Calculated properties

Compound & Symmetry & Case & Theory & Remark & Result \\
\hline
InAlP₂ & #115 & Ta substituting for Al (TaAl) & r²SCAN & this charge state isn't settled & r_min(Ta–P), charge state q = -1 2.45 Å; distance of the Ta atom from the lattice site, charge -1 0.10 Å \\
a free-standing (-101) film of 8 cation layers cut from monoclinic (P21/c) ZrO2 & - & with 4 H2O taken up on each face per 35 Å² cell & one-shot HSE06 on r2SCAN+rVV10 orbitals and geometries & not checked against measurements; some molecules are loosely bound and turn easily; sensitive to the arrangement of H & IP − IP_bare (each from the bulk valence band edge and averaged over both faces) 0.33 eV \\
monoclinic HfO₂(1̄11) after fluorination to a coverage of 18.3 F/nm² & - & one impact of a neutral 25 eV Ar atom, incident along the normal, on a line that passes 1.88 Å from F 1.8 Å above the top and 1.18 Å from F 1.2 Å above the top, slab at 0 K & r2SCAN+rVV10 on r2SCAN geometries & not checked against measurements; a longer run might end differently; one trajectory, not a mean; too near zero to tell its sign & net energy change of the relaxed slab plus any departed species at rest, relative to the pristine slab and the free projectile 0.09 eV \\
a 4-atom Sn cluster on bare WC(0001), ending in W & - & lowest form found, unreacted with the surface & PBEsol & the same calculation in r2SCAN+rVV10 missed its lab check; a larger cell may hold a lower, longer shape & island binding energy per atom with respect to well-separated adatoms (> 0 if bound) 0.47 eV; single-atom removal energy, referenced to an isolated adatom on the surface 0.44 eV; ΔE of fission into supported clusters of size 2 and 2 0.69 eV \\
CdTe & - & Na-H pair (Na_{Cd}–Hᵢ), charge 0, C3v symmetry, local vibrational mode: the highest of 4, mainly a stretch of Te-H & r²SCAN & - & fraction of the mode's kinetic energy localized on the defect's H atom 0.99; vibration angle of the defect's H atom from a ⟨111⟩ direction 0 ° \\
WSi₂ & #139 & Ir hopping between interstitial positions & optB86b-vdW on r2SCAN geometries & not checked against measurements & migration barrier within the (001) plane 3.43 eV; upper limit on the migration energy for diffusion in all three dimensions 3.83 eV \\
Ga(OH)₂(H₂O)-PH₂ + H₂O₂ reaction in water (Ga–P bond oxidation, cluster model of GaP) & - & stepwise oxidation mechanism, 2 additional explicit waters, etchant concentration 1 mol/L & LC-ωPBE-D3(BJ)/SMD//B3LYP-D4 & this method missed its lab check; the metal has fewer neighbors than in many solids, so may react far more easily than its film; the metal may hold too few waters; ωB97M-V's barriers on metals are below measured ones & free energy of activation ΔG_act (25 °C, max. rise from reactants or any prior minimum) 109.4 kJ/mol; log10 of the per-bond transition state theory rate in s⁻¹ at 25 °C in 1 M etchant -6.4 \\
aqueous cleavage of the Ti-N bond of Ti(OOH)(OH)2-NHTi(OH)3 (a cluster model of titanium nitride in peroxide) by HO2⁻ (keeping its O-O bond) & - & explicit solvation by 3 further H2O, 1 mol dm⁻³ etchant, mechanism in which the metal first coordinates the new ligand & ωB97M-V/SMD//B3LYP-D4 & this method missed its lab check; includes the metal's uptake of water; the metal may hold too few waters; forms with a further bridge, which can be much lower, were left out & electronic energy of the fourth intermediate relative to the separated reactants (with the bond whole and a new group other than water on the metal) -192.9 kJ/mol; E_elec rel. to isolated reactants (TS4, Ti-N breaking) -145.7 kJ/mol; product complex (PC) electronic energy relative to infinitely separated reactants -243.3 kJ/mol \\